First-principles data

Formula  Space group  Case  Functional  Remark  Result
orthorhombic Cd2ZnSeTe2  #44  under biaxial strain of +1% in the (100) plane  r²SCAN  -  hole mass (harmonic mean over directions) 0.211 m_e; energy relative to the unstrained cell 1.360 meV/atom; mean in-plane stress, positive in tension 0.807 GPa
rhombohedral Sc2BaSnO6  #146  -  r²SCAN  doubtful  hole mass (harmonic mean over directions) 2.340 m_e